We ran SevenNet-0 (machine-learned potential) on cubic Sb2Si2O7 [Fd-3m] and found that its longitudinal sound velocity vl (polycrystalline) is 7.577 km/s, its isotropic aggregate VS is 3.572 km/s and its Debye temperature from elastic constants is 541.8 K.